Simulation summary

near-interface N_O plus H in an a-SiO2/a-InGaZnO4 stack, 6.3 Å into the a-InGaZnO4 from interface 2 / HSE06 hybrid DFT (remark: one site in one model; the glass itself may hold the carrier; the passivant doesn't stay bonded at the defect; includes a wider rearrangement of the stack; an unsure charge correction; this method missed its lab check) / transition level above valence band of amorphous InGaZnO4 (+6/+2) 1.96 eV
near-interface C_O plus F in an a-HfO2/a-InGaZnO4 stack, 0.9 Å into the a-InGaZnO4 from interface 1 / HISS (remark: one site in one model; one charge is only metastable; the glass itself may hold the carrier; includes a wider rearrangement of the stack; an unsure charge correction; the same calculation in HSE06 missed its lab check) / transition level above valence band of amorphous InGaZnO4 (+5/+3) 3.77 eV / transition level above valence band of amorphous InGaZnO4 (+3/+1) 4.20 eV
an O vacancy with 2 N in place of 2 O beside it near the interface of amorphous Al2O3 on amorphous InGaZnO4, 0.6 Å into the amorphous Al2O3 from interface 1 / TASK (remark: one site in one model; involves a charge at which two N have bonded as N2 or its anion; includes a wider rearrangement of the stack; an unsure charge correction; the same calculation in HSE06 missed its lab check) / transition level above valence band of amorphous InGaZnO4 (+6/0) 1.60 eV